With r²SCAN, we obtain for NaCa4AgSn2 [R-3m] a d$_{NN}$(Ca–Ag) of 3.09 angstrom, a d$_{NN}$(Ca–Sn) of 3.20 angstrom and a d$_{NN}$(Na–Ca) of 3.40 angstrom.
Calculations on Nd$_2$Ti$_3$O$_8$Cl$_2$ [Pbcn] with r²SCAN yield an energy offset between the first and second valence bands of 0.00 eV.
With r²SCAN, we obtain for CuAu2Zn8 [C2/m] a 3d orbital population per Cu atom (occupied states) of 9.8, a normalized first moment of the occupied Cu 3d projected density of states about E$_F$ of -3.45 eV, a 5d orbital population per Au atom (occupied states) of 9.8, a normalized first moment of the occupied Au 5d projected density of states about E$_F$ of -5.28 eV, a 3d orbital population per Zn atom (occupied states) of 10 and a normalized first moment of the occupied Zn 3d projected density of states about E$_F$ of -7.75 eV.
With r²SCAN, we obtain for Sc$_{12}$Ni$_6$Te [Im-3] a DOS at the Fermi level of 0.74 per eV per atom.
Calculations on Sr2GaMoO6 [P21/c] with r2SCAN+U yield an onset of opposite-spin states below the top of the valence band of 1.58 eV and an opposite-spin conduction band edge above the CBM of 0.60 eV.
Calculations on Rb$_3$Sr$_3$IO$_8$ [R-3m] with r2SCAN shifted to the HSE06 gap yield an ordinary index n$_o$ at 589 nm (E ⊥ c) of 1.73 and a n$_c$(589 nm) of 1.74.
With r2SCAN+rVV10, we obtain for In$_2$HfI$_2$Cl$_4$ [C2/m] an electron DOS effective mass of 0.85 m_e, an effective density of states in the conduction band at 300 K of 2e+19 per cm³, a CB1–CB2 separation of 0.51 eV, a hole effective mass m$_h$* of 0.63 m_e, a DOS effective mass m*$_{DOS}$ (holes) of 1.4 m_e and a N$_v$ at 300 K of 4.3e+19 per cm³.
Calculations on gallium selenide [C2/m] with r2SCAN+rVV10 yield an average Bader volume of Ga of 16.7 Å³ and an average Bader volume of Se of 32.7 Å³.
With r²SCAN, we obtain for Ca$_4$Pd [I4$_1$/amd] a mean Bader effective charge Q$_B$ of Ca of 0.95 e and a mean Bader effective charge Q$_B$ of Pd of -3.16 e.
Calculations on Y$_6$Te$_2$Se [C2/m] with r2SCAN+rVV10 yield a mean Bader effective charge Q$_B$ of Y of 0.89 e, a mean Bader effective charge Q$_B$ of Te of -1.78 e and a mean Bader effective charge Q$_B$ of Se of -1.77 e.
Calculations on Ba$_2$LaTi$_2$O$_7$ [I4/mmm] with r2SCAN+U yield a heat of formation of -3.4 eV atom⁻¹.
Calculations on RbPTeSe3 [C2/m] with r2SCAN+rVV10 yield a bare intraband plasma frequency ħω_p of 2.52 eV, a minimum unscreened plasma energy over polarizations of 0.60 eV, a position of the lowest plasmon resonance of 14.67 eV, a solar energy absorption of an opaque layer of 68 %, a luminous transmittance of a 10 nm thick film of 65 % and a spectral width of the hyperbolic regime of 1.13 eV.